r2SCAN+D3(BJ)-ATM run on Cs2PdSe2 in Immm finished: static dielectric constant κ = 9.1
r2SCAN+D3(BJ) run on SnSiSe4 in P-1 finished: density = 5.343 g cm⁻³, average nearest-neighbor distance = 2.524 Å, average nearest-neighbor distance around Si (CN = 6) = 2.509 Å
r2SCAN+rVV10 run on PdTeO3 in #11, -0.5% (001) biaxial strain finished: E_strained − E_unstrained = 0.126 meV per atom, mean in-plane normal stress in the tension-positive convention = -0.257 GPa
PET-MAD-S 1.6 (machine-learned potential) run on Sn3Ge3S3TeSe2 in #8 finished: Hill-averaged shear modulus GH = 18.39 GPa, E_VRH = 44.90 GPa, highest zone-center phonon frequency of the computed cell = 225.2 1/cm, enthalpy of mixing ΔH_mix from the R3m end members SnGeSTe and SnGeSSe = -0.482 meV per atom, VRH Poisson's ratio = 0.221, aggregate compressional wave velocity VP = 3.171 km/s
r2SCAN run on Zr3NbC4 in #47 finished: density = 6.854 g cm⁻³, average nearest-neighbor distance = 2.305 Å, lattice constant a = 3.286 Å, lattice parameter b = 4.642 Å, unit-cell parameter c = 6.586 Å, mean Zr-site bond distance (CN = 6) = 2.334 Å
r2SCAN+D3(BJ) run on KCN in Pmmn, +4.5% shear strain between [001] and [100] (remark: without LO-TO splitting) finished: highest phonon wavenumber at q = 0 (without LO–TO splitting) = 2145 1/cm
PBEsol run on AgZn2AlS4 in I-42m finished: elastic modulus C33 = 99.55 GPa, elastic modulus C44 = 38.24 GPa, VRH Poisson's ratio = 0.338, aggregate compressional wave velocity VP = 5.288 km/s, shear sound speed (polycrystalline) = 2.616 km/s, ΘD (elastic) = 322.4 K
PBEsol run on NbSrP2O8 in #12 finished: N(E) within ~0.4 eV of EF = 0.468 states/eV per atom, Hill-averaged shear modulus GH = 38.14 GPa, E_VRH = 96.16 GPa, VRH Poisson's ratio = 0.261, aggregate compressional wave velocity VP = 5.575 km/s, shear sound speed (polycrystalline) = 3.172 km/s
PBEsol run on K2SnMg2Te4 in C2/m, on the lattice of Tl2SnMg2Te4 finished: min. optical phonon freq. at Γ (imag. as negative) = 38.93 1/cm
WC run on CoIrMnGe in #216 finished: magnetic moment per atom = 1.25 Bohr magnetons per atom
r2SCAN run on CuZnIrTi in #216 finished: N(E) within ~0.2 eV of EF = 0.830 states/eV per atom, average vF = 3.600 10⁵ m/s
MACE-MPA-0 (machine-learned potential) run on Sr3GeO in Imma (remark: without LO-TO splitting) finished: highest phonon wavenumber at q = 0 (without LO–TO splitting) = 309 1/cm
mBEEF run on Ba3GeS4O in #160 finished: volume = 29.4 Å3/atom
LDA (VWN) run on ordered PdNi2Zn0.5Cd2.5 in #139, at a pressure of 1.5 GPa finished: N(E) within ~0.4 eV of EF = 0.423 states/eV per atom
N12 run on Cu3GeN in Pm-3m finished: ΔHf = 0.40 eV atom⁻¹
r2SCAN run on Al2Cu2RhPtTi2 in #115 finished: volume = 14.0 Å3/atom
r2SCAN run on Zn3BeTe4 in #215 finished: volume = 27.0 Å3/atom
r2SCAN run on PtSr4 in #10, lattice fixed to that of Ba4Pt (remark: without LO-TO splitting) finished: highest phonon wavenumber at q = 0 (without LO–TO splitting) = 114 1/cm
r2SCAN run on WTaGe in #129 finished: calculated energy band gap = 0.00 eV
PET-MAD-S 1.6+D3(BJ) (machine-learned potential) run on Mg4RbSb3 in #123, at a pressure of 4 GPa (remark: without LO-TO splitting) finished: highest phonon wavenumber at q = 0 (without LO–TO splitting) = 303 1/cm
rev-vdW-DF2 run on Al2SSe2 in #44 (remark: doubtful: two programs disagree under rev-vdW-DF2) finished: me* = 0.38 m_0
HSE06 run on GeSi5 in I-4m2, at 3 GPa finished: calculated minimum direct band gap = 1.150 eV
r2SCAN run on Ga2B2As3Sb in #160, lattice fixed to that of Ga2B2P3Sb finished: calculated energy band gap = 0.47 eV
PBEsol run on ordered BeS0.5Te0.5 in #122, +1.2% (001) biaxial strain finished: volume = 18.0 Å3/atom